We ran PBEsol ΔSCF on r²SCAN+rVV10 geometries on a surface Zn atom (bonded to 3 O, and to Cl of the adsorbate; 1.3 Å below the adsorbate-free surface's top heavy atom) beside reacted SiHCl3 (split into Cl2HSi (on O) and Cl (on Zn)) on hydroxylated wurtzite ZnO(0001), with 5.6 bridging OH per nm² (coverage 0.92 per nm²) (remark: its lab check passed, but had no case like this; the slab has an unscreened polarization field; the slab's own field lowers the top's lines by roughly 0.2 eV against the substrate's; other products may be lower) and found that its Zn 2p3/2 BE shift from the substrate signal is 0.02 eV.